{"compound": "Ga7P3As3Sb", "space_group": "R3m", "system": "-1.2% uniaxial strain along [0001]", "method": "OFR2", "remark": "doubtful: the gap is so narrow that the bands may be crossed or inverted", "calculated energy gap [eV]": 0.05}
{"compound": "Ta3Si", "space_group": "Pm-3m", "method": "r²SCAN", "near-Fermi-level density of states (DOS, window half-width ≈ 0.2 eV) [states/eV per atom]": 0.889, "Fermi-surface average of vF [10⁵ m/s]": 3.204, "ħω_p (directional average) [eV]": 4.721, "directionally averaged resistivity–mean free path product [10⁻¹⁶ Ω m²]": 9.042}
{"compound": "Pb2CaSrTeSe3", "space_group": "Pm", "method": "PET-OMat-S (machine-learned potential)", "incompressibility [GPa]": 42}
{"compound": "ZrRuBr6", "space_group": "P31m", "method": "vdW-DF2", "minimum optical phonon frequency ω_min at the Γ point (imaginary modes negative) [cm⁻¹]": 56.64}
{"compound": "InGa3NAs3", "space_group": "Cm", "method": "PET-OMAD-S (machine-learned potential)", "Hill-averaged shear modulus GH [GPa]": 34.11, "Hill Young's modulus EH [GPa]": 88.36, "frequency of the highest optical mode at Γ in the computed cell [cm⁻¹]": 498.1, "alloy formation enthalpy from the Cm parent compounds Ga4NAs3 and In4NAs3 [meV/atom]": 49.32, "Voigt-Reuss-Hill Poisson ratio ν_VRH": 0.295, "empirical Vickers hardness estimate [GPa]": 5.151}
{"compound": "Hg4ZnS4Te", "space_group": "I-4", "method": "MACE-MPA-0 (machine-learned potential)", "remark": "without LO-TO splitting", "top zone-centre optical mode [cm⁻¹]": 249}
{"compound": "ZnPtScMg", "space_group": "F-43m", "method": "optPBE-vdW", "elastic stiffness c44 [GPa]": 57.91, "Voigt-Reuss-Hill Poisson ratio ν_VRH": 0.326, "vL (polycrystal) [km/s]": 4.309, "speed of sound (shear waves, polycrystal) [km/s]": 2.188, "ΘD (elastic) [K]": 281.6}
{"compound": "HgGe2Sn2Te5", "space_group": "Imm2", "method": "r²SCAN", "minimum optical phonon frequency ω_min at the Γ point (imaginary modes negative) [cm⁻¹]": -85.57}
{"compound": "Sn4Hg3CdSe4", "space_group": "P3m1", "method": "MACE-MPA-0 (machine-learned potential)", "remark": "doubtful: it relaxed to a cell whose proportions differ from the given one's by over 8%", "Hill-averaged shear modulus GH [GPa]": 5.48, "Hill Young's modulus EH [GPa]": 14.66, "elastic stiffness c11 [GPa]": 30.93, "elastic stiffness c12 [GPa]": 11.89, "elastic stiffness c13 [GPa]": 13.02, "elastic stiffness c33 [GPa]": 13.24}
{"compound": "PbGaAlS4", "space_group": "P4/nbm", "method": "CAM-B3LYP", "elastic stiffness c33 [GPa]": 119.8, "elastic stiffness c44 [GPa]": 20.33, "Voigt-Reuss-Hill Poisson ratio ν_VRH": 0.272, "vL (polycrystal) [km/s]": 4.015, "speed of sound (shear waves, polycrystal) [km/s]": 2.246, "ΘD (elastic) [K]": 257.2}
{"compound": "PbSrSb2O4Cl2", "space_group": "Amm2", "method": "HISS+SOC", "speed of sound (shear waves, polycrystal) [km/s]": 2.196, "ΘD (elastic) [K]": 274.8}
{"compound": "Pd2CuIn", "space_group": "P4/mmm", "method": "r²SCAN", "cell length a [Å]": 4.056, "c-axis lattice parameter [Å]": 3.707, "mass per unit volume [g/cm3]": 10.65, "mean NN distance [Å]": 2.747}
{"compound": "Al2Ga4SbAs5", "space_group": "C2", "method": "GGA-PBEsol", "formation energy per atom [eV/atom]": -0.03}
{"compound": "N3Cl", "space_group": "Cmc21", "method": "HSE06+D3(BJ)", "average volume per atom [Å³/atom]": 18.1}
{"compound": "Lu2N", "space_group": "P-3m1", "method": "HSE06", "calculated energy gap [eV]": 0.00}
{"compound": "FeLa2LiO6", "space_group": "R-3", "method": "MACE-MPA-0 (machine-learned potential)", "remark": "not the ground state", "minimum optical phonon frequency ω_min at the Γ point (imaginary modes negative) [cm⁻¹]": 62.51}